DFT results

The band of the scissor of CH2 bonded to C and N (mixed with the scissor of CH2 bonded to two C; 3 modes per cell) at the reacting site after the step O-H* + SiMe3(NC4H8) → O-SiMe2(NC4H8)* + CH4 on (101)-oriented alpha-cristobalite SiO$_2$ with 4.9 Q3 Si-OH surface sites per nm² (simulation cell of 1.6 nm²) was studied in PBEsol (remark: not checked against measurements; the product may have lower forms), where its IR intensity per cell with the field normal to the surface equals 6.0 km/mol.
The band of the bend of CH bonded to two C and Ru (mixed with the C-C stretch of CH bonded to two C and Ru; the highest in wavenumber of 6 such; 2 modes per cell) at the reacting site after the step RuCp2 → Ru(C5H5)* + C5H5* on bare rhodium (111) substrate (simulation cell of 1.0 nm²) was studied in rev-vdW-DF2 (remark: not checked against measurements; the product may have lower forms), where its IR intensity per cell with the field normal to the surface equals 0.0 km/mol.